DFT results

* Ac₄CuO₇ in C2/m: r2SCAN+U formation energy -3.23 eV per atom
* OsI₂Cl₈ in C2/m: r2SCAN+rVV10 formation energy -0.48 eV per atom
* ordered V₃Ge₀.₅Si₀.₅ in Pm3̄: r2SCAN meta-GGA formation energy -0.45 eV per atom
* NbW₆Mo₃ in P2₁/m: r2SCAN meta-GGA formation energy -0.03 eV per atom
* CaMg₅Ni₂ in Immm: r2SCAN meta-GGA formation energy -0.04 eV per atom
* Li₁₃In₃ in Fd3̄m: r2SCAN meta-GGA formation energy -0.24 eV per atom
* Ti2CoP in P21/m: r2SCAN meta-GGA formation energy -0.85 eV per atom
* InIrBr6 in C2: r2SCAN+rVV10 formation energy -0.71 eV per atom
* TlIn₅S₇ in P2₁/m: r2SCAN meta-GGA formation energy -0.74 eV per atom
* AgBeCl₃ in P2₁/c: r2SCAN+rVV10 formation energy -1.26 eV per atom
* DyS2 in P4/nmm: r2SCAN meta-GGA formation energy -1.94 eV per atom
* La6GeAs3Cl2 in C2/m: r2SCAN+rVV10 formation energy -1.84 eV per atom